Simulation summary

Within r2SCAN+SOC, A15 IrTi3 (Pm-3n) is found to have a DOS within ~0.2 eV of EF of 1.249 states/eV per atom.
Within r2SCAN+D3(BJ), Pt2TiSe3Te3 (P3m1) is found to have a DOS within ~0.2 eV of EF of 0.255 states/eV per atom.